Computed values

- gas-phase dissociative electron attachment e⁻ + MeN=CH2 → H2CN⁻ + CH3, parent molecule: N-methylmethanimine: PBE0-D3(BJ)//ωB97X-D3(BJ) (remark: not checked against measurements) minimum energy thermochemically required for the reaction at 0 K 2.61 eV
- amorphous phase of In-Ga-Zn-O with 4:2:3 cation stoichiometry, O atom (bonded to 3 In and 1 Ga; 3.70 Å from the defect) at an O vacancy (charge 0; the missing O was bonded to 2 In and 2 Zn; nearest metals In at 2.1 Å, Zn at 2.1 Å, Zn at 2.6 Å, In at 3.2 Å and In at 3.5 Å): LAK on r²SCAN geometries (remark: such values missed their lab check; a learned potential made the glass; it may ionize in a larger cell; includes a lasting rearrangement of the glass; the sign means little, as η is near 1) ¹⁷O quadrupole coupling C_Q (eQV_zz/h) -2.09 MHz
- bare NiSi(010), in the setting Pnma, whose b is the shortest axis, Br atom (in Br3Si; bonded to Si, and to Ni of the surface) of reacted SiBr4 (split into Br3Si (on Ni and Si) and Br (on Si)), coverage 0.89 per nm²: RPBE ΔSCF on r²SCAN+rVV10 geometries (remark: its lab check passed, but had no case like this; the thin slab distorts; the surface is metastable, as it has a lower form; other products may be lower) Br 3d5/2 XPS peak position on a Fermi-referenced binding-energy scale calibrated with one measured line 69.72 eV
- SiO2 (P3121), α-quartz structure, in tension along [10-11], other stresses relaxed: r²SCAN (remark: the indices depend on the axes' setting, which may be turned 180° about c from the usual one) bond distance r_Si–O (bond with the largest elongation, ε_tensile = 25%) 1.766 angstrom, bond distance r_Si–O (bond with the largest elongation, ε_tensile = 27.5%) 1.806 angstrom, bond distance r_Si–O (bond with the largest elongation, ε_tensile = 30%) 1.848 angstrom, bond distance r_Si–O (bond with the largest elongation, ε_tensile = 32.5%) 1.920 angstrom, bond distance r_Si–O (bond with the largest elongation, ε_tensile = 35%) 1.991 angstrom, bond distance r_Si–O (bond with the largest elongation, ε_tensile = 37.5%) 2.086 angstrom
- Zr-doped o-HfO2 (Pca2₁) at 25% of the cation sites, with the dopants layered in successive adjacent cation planes perpendicular to b, stress-free, Hf24Zr8O64 cell, single domain, axis 1 the long one and 3 along the polarization as counted from fluorite: HSE06 (remark: not checked against measurements) piezoelectric coefficient d33 -1.7 pm/V, piezoelectric coefficient d31 -3.8 pm/V, piezoelectric coefficient d32 -1.7 pm/V, piezoelectric coefficient d15 -3.4 pm/V, piezoelectric coefficient d24 5.8 pm/V, thin-film piezoelectric coefficient d33,f along c, substrate-clamped -3.22 pm/V
- B/P co-doped amorphous silica (3 B and 2 P per 14 Si, Si28B6P4O75 supercell), one CH4 molecule, at one cell's lowest site, centred 2.93 Å from the nearest atom of the undisturbed glass, closest contact H to O 2.55 Å, at rest: r²SCAN+rVV10 (remark: the glass is a bond-switching model) molecular Bader charge 0.00 e, maximum intramolecular bond distance 1.093 angstrom, max. glass-atom displacement 0.11 angstrom, ΔE_strain of the amorphous host 0.01 eV
- a-InGaZnO4 cooled at a rate of 3 × 10¹² K/s, O atom (bonded to 1 In, 1 Ga and 2 Zn; 3.22 Å from the defect) at an O vacancy holding one H (charge +1; as H on metal; the missing O was bonded to 1 In, 1 Ga and 2 Zn; nearest metals Zn at 1.8 Å, In at 2.2 Å, Zn at 2.3 Å, Zn at 3.0 Å and Ga at 3.1 Å): r²SCAN (remark: not checked against measurements; a learned potential made the glass; without the cell's charged background, about 0.2 eV higher per unit of positive charge; with the core hole its sign may differ) initial-state O 1s core-level binding energy shift relative to the O average in the defect-free film 0.34 eV, initial-state O 1s core-level binding energy shift relative to the same atom in the defect-free structure -0.12 eV
- tungsten disilicide (I4/mmm, no. 139), Ti on W's site at the stacking fault on (110), with a shift of 1/4[1-11]: PBEsol on r²SCAN geometries (remark: not checked against measurements) segregation energy at the site closest to the fault plane (negative = bound) -0.305 eV
- N-decorated O vacancy near the interface of amorphous HfO2 on amorphous In2O3, 1.0 Å into the amorphous HfO2 from interface 1: HSE06 (remark: one site in one model) total spin magnetic moment (q = -1) 0.00 μB, distance from the N atom to its nearest bonded neighbor, In, in the -1 charge state 2.124 angstrom, IAO atomic charge of N for the defect in charge state -1 -0.96 e
- the reaction MoO2(NH2)Br2* → MoO2(HBr)(NH)Br* on Mo/N-terminated β-Mo2N(001): harmonic transition-state theory on RPBE//rev-vdW-DF2 log₁₀ of the forward rate constant kf (s⁻¹) at 200 °C -1.5, log₁₀ of the forward rate constant kf (s⁻¹) at 300 °C 1.1, log₁₀ of the forward rate constant kf (s⁻¹) at 400 °C 3.0, log10 of the reverse rate constant in s⁻¹ at 300 °C 12.2
- WBr2 + Cl channel of gas-phase WClBr2 dissociation: r²SCAN-D4//ωB97X-D3(BJ) (remark: not checked against measurements) bond dissociation energy (BDE) at 0 K 4.50 eV
- one Ti adatom on pristine θ-TaN(0001) with Ta termination: rev-vdW-DF2 nearest Ta neighbor distance in the transition-state geometry of the most favorable hop 2.63 angstrom, vertical distance above the clean surface's outermost atom at the saddle of the minimum-barrier hop 2.11 angstrom, Bader charge at the saddle point of the lowest-barrier hop 0.52 e, absolute value of the Hirshfeld-projected spin moment on the adatom, easiest-hop TS 1.54 μB
- F-terminated m-HfO2(-111) (18.3 F nm⁻²), ligand transfer F* + HCOOH → HCOO* + HF, which hands HCOO to a top Hf atom (originally bonded to 5 F and 3 O), 1.31 nm² cell: r²SCAN+rVV10 (remark: this method missed its lab check on barriers; the saddle may be that of another motion; the starting site has a lower form; the surface is metastable, as it has a lower form) intrinsic activation energy (relative to the adsorbed reactant) 1.38 eV, apparent activation barrier relative to the separated reactants 0.09 eV, ETS − E_products(ads) 0.07 eV
- gas-phase reaction Mg(dmamp)2 → Mg(dmamp) + dmamp, dmamp: 1-dimethylamino-2-methyl-2-propoxo: a collision-limit estimate on PBE0-D3(BJ) (remark: not checked against measurements) upper limit of log10 k∞ (k∞ in s⁻¹) at 200 °C -28.7, upper limit of log10 k∞ (k∞ in s⁻¹) at 300 °C -19.8, upper limit of log10 k∞ (k∞ in s⁻¹) at 400 °C -13.6
- gas-phase ion-pair formation e⁻ + Hf(NMe2)(OH) → Hf(NMe2)⁺ + OH⁻ + e⁻: ωB97M-V//ωB97X-D3(BJ) (remark: not checked against measurements) minimum energy thermochemically required for the reaction at 0 K 9.81 eV
- reaction IrH(PF3)4(g) + CH3OH(g) + 7/4 O2(g) → Ir(s) + 4 PF3(g) + CO2(g) + 5/2 H2O(g): r²SCAN+rVV10//rev-vdW-DF2 (remark: this method missed its lab check, putting depositions too far uphill) reaction energy (electronic) -4.61 eV, free energy of reaction, ΔGr, at 200 °C and a partial pressure of 1 bar for each gas -7.51 eV, free energy of reaction, ΔGr, at 300 °C and a partial pressure of 1 bar for each gas -8.08 eV, free energy of reaction, ΔGr, at 400 °C and a partial pressure of 1 bar for each gas -8.64 eV